DFT results

An interstitial Fe atom in YAG (Y$_{3}$Al$_{5}$O$_{12}$) (Ia-3d) was studied in DD-RSH-CAM, where its nearest-neighbor Fe-O distance (charge state +4) equals 1.82 Å, its nearest-neighbor Fe-O distance (charge state +3) equals 1.79 Å, its nearest-neighbor Fe-O distance (charge state +2) equals 1.86 Å, its nearest-neighbor Fe-O distance (charge state +1) equals 1.85 Å, its nearest-neighbor Fe-O distance (charge state 0) equals 2.07 Å and its nearest-neighbor Fe-O distance (charge state -1) equals 1.88 Å.
Fe at the Pb position in lead zirconium titanium oxide Pb$_{2}$ZrTiO$_{6}$ (R3m) (lattice site of multiplicity 3 and Wyckoff letter a, bonded to 9 O, bond lengths averaging 2.77 Å) was studied in DD-RSH-CAM, where its nearest-neighbor Fe-O distance (charge state +3) equals 1.80 Å, its displacement of Fe from the lattice site in charge state +3 equals 1.60 Å, its nearest-neighbor Fe-O distance (charge state +1) equals 1.91 Å, its displacement of Fe from the lattice site in charge state +1 equals 1.32 Å, its nearest-neighbor Fe-O distance (charge state 0) equals 2.02 Å and its displacement of Fe from the lattice site in charge state 0 equals 1.17 Å.
Within HSE06, Fe at the Si position in Hf1 O4 Si1 (I4$_{1}$/amd) is found to have a nearest-neighbor Fe-O distance (charge state +2) of 1.61 Å, a displacement of Fe from the lattice site in charge state +2 of 0.00 Å, a nearest-neighbor Fe-O distance (charge state +1) of 1.67 Å, a displacement of Fe from the lattice site in charge state +1 of 0.00 Å, a nearest-neighbor Fe-O distance (charge state 0) of 1.73 Å and a displacement of Fe from the lattice site in charge state 0 of 0.00 Å.